| compound | symmetry | case | functional | result |
|---|---|---|---|---|
| PbO2 | Pnma, orthorhombic | Ta dopant on a Pb site, substituted fraction x = 1/8 | r²SCAN | a 7.978 Å; lattice parameter b 3.572 Å; unit-cell edge length c 5.653 Å; mean distance between the dopant and its 7 nearest neighbours 2.096 Å; relative variation of the volume per atom 0.071 % |
| Pd2Sn4Sb | R-3m, rhombohedral | - | r²SCAN | a 4.528 Å; unit-cell edge length c 28.55 Å; mass per unit volume 7.955 g/cc; mean nearest-neighbour (NN) spacing 2.814 Å; shortest interatomic contact 2.755 Å |